Simulation summary

| compound | space group | method | bulk modulus [GPa] |
|---|---|---|---|
| V4Mo3 | R-3m | PET-OMAD-S (machine-learned potential) | 205 |
| Mn₂CoBi₃S₆ | #12 | PET-OMat-S (machine-learned potential) | 79 |
| PtNi2B | Cmcm | r2SCAN | 244 |
| BaSrFe₂Rh₂P₄ | #21 | MACE-MPA-0 (machine-learned potential) | 83 |
| InGa₃Se₄ | #221 | r2SCAN | 62 |
| Ru₃CuNiAl₅ | #6 | PET-OMat-S (machine-learned potential) | 169 |
| Ga4NP2Sb | P3m1 | PBEsol | 80 |
| Zr3Si2Ge | C2/c | PET-OMAD-S (machine-learned potential) | 131 |
| Pt₃AgGa₂ | #123 | PBEsol | 191 |
| K₃AuBr₂ | #71 | r2SCAN | 15 |
| In₂AlN₂As | #44 | SevenNet-0 (machine-learned potential) | 82 |
| SrY₂Ni₄Ga₂ | #12 | PBEsol | 91 |
| CuAuSn | #216 | PBEsol | 107 |
| Au₅Ag₂ | #15 | PET-MAD-S 1.6 (machine-learned potential) | 112 |
| Rh₂NiInC | #123 | PBEsol | 231 |
| Ba₂Ca₂P₂O | #139 | SevenNet-0 (machine-learned potential) | 50 |
| Zr₂Ta₂NbFe | #12 | MACE-MPA-0 (machine-learned potential) | 143 |
| Y₃Sc₂SiTe₅ | #12 | MACE-MPA-0 (machine-learned potential) | 48 |
| Hg₃SSe₂ | #36 | r2SCAN | 52 |
| Sc₆Te₃SeS₂ | #12 | PET-OMat-S (machine-learned potential) | 74 |
| Co₃Cu | #166 | MACE-MPA-0 (machine-learned potential) | 188 |
| GaAl₂NP₂ | #44 | PBEsol | 105 |
| BaCaCu2Si2 | P-3m1 | PBEsol | 62 |
| La₂Ru₂GeSi | #99 | r2SCAN | 71 |